DFT results

ruthenium monosilicide (Pm-3m), vacancy-assisted Nb migration, Si-site species + V_Si pair, chemical-potential range cut off by elemental precipitation or spontaneous vacancies, stability against other compounds not imposed by r2SCAN meta-GGA (remark: this method missed its lab check; may not be converged with the cell's size; diffusion in real samples may be far faster) => Q with thermal equilibrium vacancies (Ru-rich limit) 3.91 eV, Q with thermal equilibrium vacancies (Si-rich limit) 4.18 eV
cobalt disilicide (Fm-3m), vacancy-assisted Zn migration, Si-site species + V_Si pair, chemical-potential range cut off by elemental precipitation or spontaneous vacancies, stability against other compounds not imposed by optB86b-vdW on r²SCAN geometries (remark: the same calculation in r2SCAN missed its lab check; a structure wasn't relaxed in its final electronic state; an upper bound; diffusion in real samples may be far faster) => Q with thermal equilibrium vacancies (Co-rich limit) 2.80 eV, Q with thermal equilibrium vacancies (Si-rich limit) 3.47 eV
rhodium aluminide (Pm-3m), vacancy-assisted Ga migration, Rh-site species + V_Rh pair, chemical-potential range cut off by elemental precipitation or spontaneous vacancies, stability against other compounds not imposed by optB86b-vdW on r²SCAN geometries (remark: the same calculation in r2SCAN missed its lab check; an upper bound; diffusion in real samples may be far faster) => Q with thermal equilibrium vacancies (Rh-rich limit) 4.79 eV, Q with thermal equilibrium vacancies (Al-rich limit) 3.05 eV
molybdenum monocarbide (P-6m2), vacancy-assisted Cd migration, Mo-site species + V_Mo pair, chemical-potential range cut off by elemental precipitation or spontaneous vacancies, stability against other compounds not imposed by RPBE on r²SCAN geometries (remark: the same calculation in r2SCAN missed its lab check; diffusion in real samples may be far faster) => Q with thermal equilibrium vacancies (Mo-rich limit) 8.27 eV, Q with thermal equilibrium vacancies (C-rich limit) 7.91 eV